rev-vdW-DF2 predicts that SiClN(CH<sub>3</sub>)<sub>2</sub> on the silicon-terminated (021) surface of C49-phase TiSi<sub>2</sub> (lattice parameters a < c < b) has a net Bader charge on the adsorbate of -0.43 e, a work function change on adsorption (one adsorbate per 1.36 nm²) of -0.56 eV and a highest harmonic wavenumber of the adsorbate of 3021 cm-1.

r2SCAN+rVV10 gives Cl<sub>2</sub> adsorbed on OH-terminated amorphous InGaZnO<sub>4</sub> (6.9 OH nm⁻²) (undissociated, 0.86 molecules/nm²) (remark: one small patch, and a learned potential made the glass; the surface is metastable, as it has a lower form) a net Bader charge on the adsorbate of -0.17 e and a vacuum level shift on adsorption of 0.17 eV.

rev-vdW-DF2 predicts that atomic I on Cl-precovered Ru(0001) (7.9 Cl/nm²) (in-plane cell area 1.02 nm²) has a net Bader charge on the adsorbate of -0.06 e, a work function change on adsorption of 0.14 eV and a highest harmonic wavenumber of the adsorbate of 134 cm-1.

r2SCAN+rVV10 predicts that atomic Cl adsorbed on bare β-Si3N4(10-10) (coverage 0.76 per nm²) has a net Bader charge on the adsorbate of -0.78 e, a vacuum level shift on adsorption of -0.16 eV and a magnitude of the adsorbate's Hirshfeld spin moment of 0.00 μB.

r2SCAN+rVV10 gives SiMe3(OEt) adsorbed on amorphous SiO2 with 4.1 Si-CH3 per nm² (undissociated, 0.69 molecules/nm²) (remark: one small patch, and a learned potential made the glass) a net Bader charge on the adsorbate of 0.01 e and a vacuum level shift on adsorption of 0.04 eV.

r2SCAN+rVV10 gives tBuNH2 adsorbed on bare Cu(111) (undissociated, 1.14 molecules/nm²) a net Bader charge on the adsorbate of 0.08 e and a work function change on adsorption of -1.36 eV.

r2SCAN+rVV10 gives C<sub>2</sub>H<sub>2</sub>(ads) on bare cubic-phase TaN(100), distorted (undissociated, 0.65 molecules/nm²) (remark: the thin slab distorts; the surface is metastable, as it has a lower form; a bond of the surface opens; some Bader basins are ill defined) a net Bader charge on the adsorbate of -0.56 e.

rev-vdW-DF2 gives SiH2F adsorbed on Ru/Si-terminated CsCl-type RuSi(110) a net Bader charge on the adsorbate of 0.10 e, a work function change on adsorption (one adsorbate per 0.97 nm²) of 0.17 eV and a highest harmonic wavenumber of the adsorbate of 2126 cm-1.

rev-vdW-DF2 gives Ir(cyclo[CCH2CH2CHCHCH2CH2CH])(MeCp) adsorbed on Ir(211) (remark: some starts fell apart, so it may be short-lived) a net Bader charge on the adsorbate of -0.23 e, a work function change on adsorption (one adsorbate per 1.82 nm²) of -1.25 eV and a highest harmonic wavenumber of the adsorbate of 3113 cm-1.

r2SCAN+rVV10 gives NMe3 adsorbed on bare α-Al2O3(0001) (undissociated, 0.73 molecules/nm²) a net Bader charge on the adsorbate of 0.03 e and a vacuum level shift on adsorption of -0.67 eV.

r2SCAN+rVV10 gives CO adsorbed on hydroxylated bixbyite Y2O3(111), with 3.1 bridging OH per nm² (coverage 0.52 per nm², intact) a net Bader charge on the adsorbate of -0.08 e and a vacuum level shift on adsorption of 0.04 eV.

r2SCAN+rVV10 gives Si2H6 adsorbed on Si0.5Ge0.5(100)-(2×1), with one Cl on each dimer atom (coverage 0.82 per nm², intact) (remark: one random arrangement of the alloy; at best metastable, as a reacted form is lower in r2SCAN+rVV10; some Bader basins are ill defined) a net Bader charge on the adsorbate of 0.01 e.

rev-vdW-DF2 predicts that CH<sub>3</sub>C(CH)O on Mo(110) has a net Bader charge on the adsorbate of -1.37 e, a work function change on adsorption (one adsorbate per 1.12 nm²) of -0.38 eV and a highest harmonic wavenumber of the adsorbate of 3031 cm-1.

rev-vdW-DF2 gives Cp adsorbed on Si-terminated TiSi(210) (axes b < c < a) a net Bader charge on the adsorbate of -0.45 e, a work function change on adsorption (one adsorbate per 0.97 nm²) of -0.37 eV and a highest harmonic wavenumber of the adsorbate of 3152 cm-1.

r2SCAN+rVV10 predicts that BCl<sub>3</sub> on Si(111) terminated by one H atom per surface Si atom (undissociated, 0.87 molecules/nm²) has a net Bader charge on the adsorbate of -0.01 e and a vacuum level shift on adsorption of -0.04 eV.

rev-vdW-DF2 gives c-CH(O)CHCHCHCHCH/Rh(211) a net Bader charge on the adsorbate of -0.52 e, a work function change on adsorption (one adsorbate per 1.07 nm²) of -0.49 eV and a highest harmonic wavenumber of the adsorbate of 3037 cm-1.

rev-vdW-DF2 predicts that Al(acac)Cl adsorbed on Al/Sc-terminated Al3Sc(111) (acac: acetylacetonate) (remark: some starts fell apart, so it may be short-lived) has a net Bader charge on the adsorbate of -0.56 e, a work function change on adsorption (one adsorbate per 1.16 nm²) of -0.49 eV and a highest harmonic wavenumber of the adsorbate of 3072 cm-1.

rev-vdW-DF2 predicts that TiNCl3/TiN(100) with mixed N/Ti termination has a net Bader charge on the adsorbate of -1.33 e, a work function change on adsorption (one adsorbate per 1.07 nm²) of 1.51 eV and a highest harmonic wavenumber of the adsorbate of 766 cm-1.

r2SCAN+rVV10 predicts that adsorbed SF<sub>4</sub> on a fluorinated monoclinic HfO<sub>2</sub> (-111) surface carrying 18.3 F atoms per nm² (undissociated, 0.76 molecules/nm²) (remark: partly dissociated, with a bond stretched by over 18%; the surface is metastable, as it has a lower form; at best metastable, as a reacted form is lower in r2SCAN+rVV10; a bond of the surface opens) has a net Bader charge on the adsorbate of 0.08 e and a vacuum level shift on adsorption of -0.94 eV.

r2SCAN+rVV10 predicts that imidazole adsorbed on W(110), with half a layer of O in threefold hollows (2×1) (undissociated, 0.88 molecules/nm²) (remark: at best metastable, as a reacted form is lower in r2SCAN+rVV10) has a net Bader charge on the adsorbate of 0.11 e and a work function change on adsorption of -1.81 eV.

rev-vdW-DF2 predicts that Nb(CH<sub>3</sub>)<sub>2</sub>Cl on the Si-terminated (10-12) surface of NbSi<sub>2</sub> (remark: the surface itself rearranges) has a net Bader charge on the adsorbate of -0.11 e, a work function change on adsorption (one adsorbate per 1.53 nm²) of -0.14 eV and a highest harmonic wavenumber of the adsorbate of 3018 cm-1.

r2SCAN+rVV10 gives TaCl<sub>5</sub>/m-ZrO<sub>2</sub>(-111) (clean surface) (undissociated, 0.75 molecules/nm²) a net Bader charge on the adsorbate of -0.27 e and a vacuum level shift on adsorption of 0.81 eV.

r2SCAN+rVV10 predicts that HfCl<sub>4</sub> adsorbed on bare rutile-phase SnO<sub>2</sub>(110) (undissociated, 0.78 molecules/nm²) (remark: partly dissociated, with a bond stretched by over 18%; at best metastable, as a reacted form is lower in r2SCAN+rVV10) has a net Bader charge on the adsorbate of 0.10 e and a vacuum level shift on adsorption of 0.61 eV.

r2SCAN+rVV10 predicts that SiCl<sub>4</sub> on hydroxylated β-Ga<sub>2</sub>O<sub>3</sub>(010) with 5.8 nm⁻² terminal and 5.8 nm⁻² bridging OH (undissociated, 0.73 molecules/nm²) (remark: at best metastable, as a reacted form is lower in r2SCAN+rVV10; a bond of the surface opens) has a net Bader charge on the adsorbate of 0.18 e and a vacuum level shift on adsorption of 0.50 eV.

r2SCAN+rVV10 predicts that a substrate-free MoS<sub>2</sub> monolayer with sulfur vacancies on 1/16 of its top-face S sites and adsorbed BCl<sub>3</sub> (undissociated, 0.72 molecules/nm²) has a net Bader charge on the adsorbate of -0.01 e and a vacuum level shift on adsorption of -0.02 eV.

rev-vdW-DF2 gives c-CH<sub>2</sub>CHCHCHCHCH/Ni(111) a net Bader charge on the adsorbate of -0.28 e, a work function change on adsorption (one adsorbate per 0.85 nm²) of -1.20 eV and a highest harmonic wavenumber of the adsorbate of 3041 cm-1.

rev-vdW-DF2 predicts that CH3NCH adsorbed on Si-terminated IrSi(011) (axes b < a < c) has a net Bader charge on the adsorbate of -0.50 e, a work function change on adsorption (one adsorbate per 1.57 nm²) of -0.59 eV and a highest harmonic wavenumber of the adsorbate of 3026 cm-1.

r2SCAN+rVV10 predicts that atomic Cl adsorbed on fluorinated rutile GeO2(110), with 5.6 terminal F and 5.6 bridging F per nm² (0.93 adsorbates per nm²) has a net Bader charge on the adsorbate of 0.00 e, a vacuum level shift on adsorption of 0.03 eV and a magnitude of the adsorbate's Hirshfeld spin moment of 0.96 μB.

rev-vdW-DF2 gives CHCHCHCCH adsorbed on Si-terminated CoSi2(111) a net Bader charge on the adsorbate of -2.23 e, a work function change on adsorption (one adsorbate per 1.12 nm²) of -0.48 eV and a highest harmonic wavenumber of the adsorbate of 3031 cm-1.

r2SCAN+rVV10 gives pyridine adsorbed on bare bixbyite In2O3(111) (undissociated, 0.56 molecules/nm²) a net Bader charge on the adsorbate of 0.08 e and a vacuum level shift on adsorption of -0.66 eV.

r2SCAN+rVV10 gives SiH<sub>4</sub> adsorbed on OH-terminated amorphous Ta<sub>2</sub>O<sub>5</sub> (4.7 OH nm⁻²) (undissociated, 0.79 molecules/nm²) (remark: one small patch, and a learned potential made the glass; the surface is metastable, as it has a lower form) a net Bader charge on the adsorbate of 0.02 e and a vacuum level shift on adsorption of 0.03 eV.

r2SCAN+rVV10 gives CF<sub>4</sub> adsorbed on bare rutile-phase TiO<sub>2</sub>(110) (undissociated, 0.87 molecules/nm²) a net Bader charge on the adsorbate of -0.01 e and a vacuum level shift on adsorption of -0.31 eV.